Simulation summary

DFT-r2SCAN run on TiSi (titanium monosilicide) (Pnma, no. 62), interstitial Fe diffusion, a > c > b finished: Bader charge of Fe (in the lowest state) = -0.91 e, magnetic moment of Fe (in the lowest state) = 0.84 μB, relaxation volume (in the lowest state) = 14.3 Å³, shortest Fe-Ti distance (in the lowest state) = 2.26 Å, shortest Fe-Si distance (in the lowest state) = 2.29 Å